Q: What does r2SCAN give for URh2Si2 (I4/mmm)?
A: The interband ε2 (0.5 eV) is 20, the interband ε2 (0.75 eV) is 29, the interband ε2 (1 eV) is 54, the interband ε2 (1.25 eV) is 39, the interband ε2 (1.5 eV) is 34 and the interband ε2 (2 eV) is 21.

Q: What does r2SCAN give for Ba2Te3O10 (C2/m, monoclinic)?
A: The electrons per atom (filled shells, O 2p) is 5.0 and the band centre from the valence band top (filled shells, O 2p) is -3.65 eV.

Task: estimate the r2SCAN result for CaPd4Al6 (P-6m2, hexagonal).
Answer: wavelength (dip in reflectance) 410 nm and reflectance (dip in reflectance) 40 %

Q: What does r²SCAN+rVV10 give for RbLaMgBr6 (P-31c)?
A: The field gradient Vzz (Rb) is -0.49 ×10²¹ V/m², the field gradient's asymmetry (Rb) is 0.00, the quadrupole coupling size (Rb) is 1.59 MHz, the highest NQR line (Rb) is 0.795 MHz, the field gradient Vzz (La) is 3.30 ×10²¹ V/m² and the field gradient's asymmetry (La) is 0.00.